First-principles data

Q: What does r2SCAN+U give for FeRuO4 in Cmmm?
A: The theoretical density is 5.82 g cm⁻³, the E_compound − E_competing phases is -12 meV per atom and the density of states at the Fermi level is 0.13 per eV per atom.

Task: estimate the r²SCAN result for orthorhombic La4Ga9Ge in Amm2.
Answer: theoretical density 6.66 g cm⁻³, E_compound − E_competing phases -2 meV per atom, atomization energy per atom 3.98 eV/atom and density of states at the Fermi level 0.27 per eV per atom

Q: What does r²SCAN give for orthorhombic LuIrGa in Pnma (without spin polarization)?
A: The theoretical density is 13.35 g cm⁻³, the atomization energy per atom is 5.72 eV/atom and the density of states at the Fermi level is 0.484 per eV per atom.

Task: estimate the r²SCAN result for Co8P in Cmmm.
Answer: theoretical density 8.39 g cm⁻³, atomization energy per atom 4.61 eV/atom and density of states at the Fermi level 0.701 per eV per atom